Computed values

With HSE06, we obtain for the point defect Ba(Ca) (site 2 of 3) in ordered Sr0.25Ca0.75HfO3 in Pm (1 in 6) a calculated widest gap near the Fermi level of 5.983 eV and a calculated gap between filled and empty levels of 5.983 eV.

Calculations on a (101) slab of Al2CoCuRu2 in P4/mmm (8.3 Å film) with HISS (remark: doubtful: it includes the strain energy of another functional's geometry) yield a surface energy of 2.45 J/m2.

With r2SCAN, we obtain for Ti substituting for Cu in CuInTe2 in I-42d (1 in 8) a lattice constant a of 6.290 Å, a lattice constant c of 12.58 Å, a mean distance from the doped site to its 4 nearest neighbours of 2.751 Å and a change in volume per atom of 2.705 %.

Calculations on ordered Zr0.25Ti0.75Te2 in R-3m with r2SCAN+D3(BJ) yield a calculated band gap of 0.00 eV.

Calculations on a neutral Sb vacancy (next to 1 Al and 3 Ga) in Ga2AlSb3 in Cm (36-atom cell, from the pure elements) with HSE06 (remark: doubtful: it includes the strain energy of another functional's geometry) yield a defect formation energy of 3.50 eV.

Calculations on a (010) slab of ordered Sc0.5Ga0.25Al0.25N in C2/m (6.1 Å film) with r2SCAN+SOC (remark: doubtful: it includes the strain energy of another functional's geometry) yield a surface energy of 2.36 J/m2.

Calculations on a (100) slab of Ge2Mn2Zr in I4/mmm (5.6 Å film) with r2SCAN+rVV10 yield a spin polarisation near the Fermi level of -16.58 % and a largest spin moment on one atom of 3.988 μB.

With HSE06, we obtain for P substituting for O (site 1 of 3) in InWO4F in C2/m (1 in 16) a calculated widest gap near the Fermi level of 1.981 eV, a calculated gap between filled and empty levels of 1.981 eV, a net spin moment of the cell of 1 μB and a largest spin moment on one atom of 0.467 μB.